DFT results

[DFT (r2SCAN)] Hf₂HgB₃ in #164: mass per unit volume = 12.86 g/cm³, signed distance to the hull of all other phases (positive above) = 2 meV per atom, atomisation energy per atom = 6.13 eV per atom, DOS at the Fermi level = 0.11 per eV per atom
[r2SCAN+rVV10] KMo₃Si₆N₁₂ in #189: mass per unit volume = 4.07 g/cm³, signed distance to the hull of all other phases (positive above) = 24 meV per atom, atomisation energy per atom = 5.89 eV per atom, DOS at the Fermi level = 0.16 per eV per atom
[DFT (PBEsol)] Ti₄Ge₃ in #220: mass per unit volume = 6.12 g/cm³, signed distance to the hull of all other phases (positive above) = 77 meV per atom, DOS at the Fermi level = 0.91 per eV per atom
[DFT (r2SCAN)] KC₂Sb in #71: mass per unit volume = 3.47 g/cm³, signed distance to the hull of all other phases (positive above) = 40 meV per atom, atomisation energy per atom = 4.91 eV per atom, DOS at the Fermi level = 0.17 per eV per atom
[DFT (r2SCAN)] TiTaReIn in #129: mass per unit volume = 12.13 g/cm³, signed distance to the hull of all other phases (positive above) = 111 meV per atom, atomisation energy per atom = 5.93 eV per atom, DOS at the Fermi level = 0.56 per eV per atom
[DFT (r2SCAN)] Ga2Ti3O8 in P-3m1: mass per unit volume = 3.98 g/cm³, atomisation energy per atom = 5.96 eV per atom
[DFT (r2SCAN)] BaSrCaMgSi2O8 in P3m1: mass per unit volume = 4.41 g/cm³, signed distance to the hull of all other phases (positive above) = 14 meV per atom, atomisation energy per atom = 6.07 eV per atom
[DFT (r2SCAN)] Co2SeS3 in P212121: mass per unit volume = 5.41 g/cm³, atomisation energy per atom = 3.88 eV per atom, DOS at the Fermi level = 0.283 per eV per atom
[DFT (r2SCAN)] MgAl₆SiAs₈ in #111: mass per unit volume = 3.68 g/cm³, signed distance to the hull of all other phases (positive above) = 8 meV per atom, atomisation energy per atom = 3.74 eV per atom
[DFT (r2SCAN)] LaAg2AlS4 in I222: mass per unit volume = 4.89 g/cm³, signed distance to the hull of all other phases (positive above) = 58 meV per atom, atomisation energy per atom = 4.35 eV per atom
[DFT (r2SCAN)] Sc₃CrC₃ in #63: mass per unit volume = 3.95 g/cm³, signed distance to the hull of all other phases (positive above) = 20 meV per atom, atomisation energy per atom = 6.01 eV per atom, DOS at the Fermi level = 0.34 per eV per atom
[DFT (r2SCAN)] Zr2SnO5 in P21: mass per unit volume = 5.93 g/cm³, signed distance to the hull of all other phases (positive above) = 83 meV per atom, atomisation energy per atom = 6.68 eV per atom
[DFT (r2SCAN)] Mg₂Ni₃Al₂ in #139: mass per unit volume = 4.80 g/cm³, signed distance to the hull of all other phases (positive above) = 16 meV per atom, atomisation energy per atom = 3.95 eV per atom, DOS at the Fermi level = 0.43 per eV per atom
[DFT (r2SCAN)] FeCo₂ in #139: mass per unit volume = 8.55 g/cm³, signed distance to the hull of all other phases (positive above) = 7 meV per atom, atomisation energy per atom = 4.85 eV per atom, DOS at the Fermi level = 0.62 per eV per atom
[r2SCAN+rVV10] KV₂Mo₂O₈(AsO₄) in #19: mass per unit volume = 3.72 g/cm³, signed distance to the hull of all other phases (positive above) = 79 meV per atom, atomisation energy per atom = 5.50 eV per atom
[r2SCAN+rVV10] B₂SO₆ in #155: mass per unit volume = 2.46 g/cm³, atomisation energy per atom = 5.56 eV per atom
[DFT (r2SCAN)] CaGdLuO4 in Imma: mass per unit volume = 6.59 g/cm³, signed distance to the hull of all other phases (positive above) = 62 meV per atom, atomisation energy per atom = 6.68 eV per atom
[DFT (r2SCAN)] SrRuO₃ in #12: mass per unit volume = 6.11 g/cm³, signed distance to the hull of all other phases (positive above) = 37 meV per atom, atomisation energy per atom = 5.34 eV per atom, DOS at the Fermi level = 0.22 per eV per atom [experimental value: SrRuO3 (orthorhombic, Pnma): density = 6.484 g/cm³]
[DFT (r2SCAN)] CsMg(BF4)3 in R-3: mass per unit volume = 2.52 g/cm³, signed distance to the hull of all other phases (positive above) = 9 meV per atom, atomisation energy per atom = 5.12 eV per atom
[r2SCAN+U] BaLa₂NiO₅ in #129: mass per unit volume = 6.71 g/cm³, signed distance to the hull of all other phases (positive above) = 50 meV per atom
[HSEsol] AgBiCu₁₅Ga₈Al₇Te₃₂ in #81: mass per unit volume = 5.80 g/cm³, signed distance to the hull of all other phases (positive above) = 17 meV per atom
[DFT (r2SCAN)] Ir₂AgP₂Br in #139: mass per unit volume = 8.80 g/cm³, signed distance to the hull of all other phases (positive above) = 104 meV per atom, atomisation energy per atom = 4.69 eV per atom, DOS at the Fermi level = 0.30 per eV per atom
[DFT (r2SCAN)] Na2CuP in Cmcm: mass per unit volume = 3.01 g/cm³, signed distance to the hull of all other phases (positive above) = -37 meV per atom, atomisation energy per atom = 2.83 eV per atom
[r2SCAN+rVV10] K3LiMg4Te4Cl4 in P-43m: mass per unit volume = 2.96 g/cm³, signed distance to the hull of all other phases (positive above) = 43 meV per atom, atomisation energy per atom = 3.27 eV per atom